Relaxed structures from a DFT study of the reaction Si2Cl6* → 2 SiCl3* on Si-terminated IrSi(011) (axes b < a < c) precovered with 5.1 F per nm²

They can include metastable forms and reference structures, such as a clean host or a free molecule. Learned potentials proposed many of the starting structures, and made any amorphous part.

A slab (F8Ir48Si48), relaxed in rev-vdW-DF2 with the first 48 atoms held:
104
Lattice="13.176 0 0 -5.5698 11.9409 0 0 0 27.5" pbc="T T F"
Si 6.923 2.416 6
Si -0.296 2.818 6
Si 2.237 5.401 6
Si 8.194 5.803 6
Si -2.449 8.386 6
Si 3.507 8.788 6
Si 6.04 11.371 6
Si -1.179 11.774 6
Ir 0.398 0.6 6.788
Ir 4.62 2.107 6.788
Ir 8.888 3.585 6.788
Ir -0.066 5.092 6.788
Ir 4.201 6.571 6.788
Ir 8.423 8.078 6.788
Ir -0.485 9.556 6.788
Ir 3.737 11.063 6.788
Ir 6.696 0.194 7.05
Ir 10.963 1.672 7.05
Ir 2.009 3.179 7.05
Ir 6.277 4.657 7.05
Ir -2.677 6.164 7.05
Ir 1.59 7.643 7.05
Ir 5.812 9.15 7.05
Ir -3.096 10.628 7.05
Si 2.703 0.961 7.837
Si 8.66 1.364 7.837
Si 11.193 3.947 7.837
Si 3.973 4.349 7.837
Si 6.506 6.932 7.837
Si -0.713 7.334 7.837
Si 1.82 9.917 7.837
Si 7.777 10.319 7.837
Si 12.434 0.724 8.916
Si 5.215 1.126 8.916
Si 7.747 3.709 8.916
Si 0.528 4.111 8.916
Si 3.061 6.694 8.916
Si 9.018 7.096 8.916
Si -1.625 9.68 8.916
Si 4.331 10.082 8.916
Ir 10.131 0.415 9.704
Ir 1.222 1.894 9.704
Ir 5.444 3.401 9.704
Ir 9.712 4.879 9.704
Ir 0.758 6.386 9.704
Ir 5.025 7.864 9.704
Ir -3.929 9.371 9.704
Ir 0.339 10.849 9.704
Ir 7.507 1.501 9.88
Ir -1.371 2.96 9.879
Ir 2.821 4.486 9.88
Ir 7.118 5.946 9.88
Ir -1.866 7.471 9.88
Ir 2.432 8.931 9.879
Ir 6.624 10.457 9.88
Ir -2.254 11.916 9.879
Si 3.506 2.268 10.705
Si 9.505 2.643 10.703
Si -1.18 5.253 10.705
Si 4.819 5.628 10.704
Si 7.309 8.238 10.705
Si 0.133 8.613 10.703
Si 2.623 11.223 10.705
Si -4.554 11.599 10.703
Si 0.133 2.094 11.932
Si 6.088 2.496 11.931
Si 8.622 5.079 11.932
Si 1.402 5.482 11.931
Si 3.936 8.065 11.932
Si -3.285 8.466 11.931
Si -0.751 11.05 11.931
Si 5.205 11.452 11.931
Ir 6.856 0.266 12.486
Ir 10.963 1.847 12.484
Ir 2.17 3.252 12.487
Ir 6.276 4.831 12.484
Ir -2.517 6.235 12.487
Ir 1.591 7.818 12.485
Ir 5.973 9.222 12.488
Ir -3.097 10.802 12.484
Ir 4.166 1.314 12.717
Ir 8.362 2.836 12.716
Ir -0.52 4.3 12.718
Ir 3.676 5.823 12.716
Ir 7.969 7.284 12.717
Ir -1.01 8.807 12.715
Ir 3.283 10.27 12.718
Ir 7.48 11.792 12.715
Si 9.057 0.621 13.589
Si 1.864 1.005 13.588
Si 4.37 3.606 13.588
Si 10.354 3.99 13.589
Si -0.317 6.591 13.589
Si 5.667 6.975 13.589
Si 8.174 9.576 13.589
Si 0.98 9.961 13.588
F 9.222 0.597 15.185
F 1.771 1.14 15.185
F 4.534 3.58 15.185
F 10.259 4.125 15.185
F -0.156 6.568 15.185
F 5.575 7.111 15.186
F 8.338 9.55 15.185
F 0.888 10.096 15.185
